Simulation summary

At the r2SCAN on HSE06 geometries level, a pair made of a magnesium substitutional on aluminum and a germanium substitutional on aluminum in AlN (charge +1, spin 1/2, about Cs symmetry, nucleus: Al with 4 N at 1.87 to 1.91 Å, 1.91 Å from the atom with the most spin, mean of 2 alike) (remark: the isotropic part lacks core polarization) shows a ²⁷Al Fermi contact coupling A_iso of -22.2 MHz and a b(²⁷Al) = (A_∥ − A_iso)/2 of 0.65 MHz.